DFT results

formula & symmetry & case & lab value & theory & remark & surface energy [J/m²] \\
\hline
trigonal C7 Si1 & P3m1 & (11-20) slab, t_film = 5.3 Å & - & PBEsol & - & 0.91 \\
Al3Ni2 & R-3m & (10-11) surface, 9.5 Å film & - & PBE & doubtful: it includes the strain energy of another functional's geometry & 1.45 \\
rhombohedral yttrium aluminum oxide (YAlO3) & R-3c & (11-20) slab, t_film = 5.3 Å & - & LDA & doubtful: it includes the strain energy of another functional's geometry & 1.60 \\
Pd3In & Pm-3m & (111) surface, 4.5 Å film & - & r2SCAN & doubtful: it includes the strain energy of another functional's geometry & 1.25 \\
tetragonal ScNbGa2 intermetallic & P4/mmm & (110) slab, t_film = 4.1 Å & - & MACE-MPA-0 (machine-learned potential) & - & 1.16 \\
trigonal As1 In2 N1 & P3m1 & (11-20) slab, t_film = 5.8 Å & - & PET-OMat-S (machine-learned potential) & - & 0.37 \\
tetragonal CoRh intermetallic & P4/mmm & (110) slab, t_film = 3.8 Å & - & LDA & doubtful: it includes the strain energy of another functional's geometry & 3.18 \\
Fe3Sn & P63/mmc & (0001) surface, 6.4 Å film & - & WC & doubtful: it includes the strain energy of another functional's geometry & 1.81 \\
hcp Co & - & (0001) slab, t_film = 10.1 Å & Co (β (HCP), P63/mmc): mean surface energy = 2.1 J/m² & LDA (VWN) & doubtful: it includes the strain energy of another functional's geometry & 2.76 \\
orthorhombic As1 In3 P1 Sb1 & Imm2 & (100) slab, t_film = 6.5 Å & - & PBE & doubtful: it includes the strain energy of another functional's geometry & 0.45 \\
hcp Rh & P63/mmc & (0001) slab, t_film = 13.2 Å & - & MEAM (force field) & - & 2.53 \\
orthorhombic ordered NiGe0.5Si0.5 & Pmm2 & (110) slab, t_film = 11.4 Å & - & PBEsol & doubtful: it includes the strain energy of another functional's geometry & 1.13 \\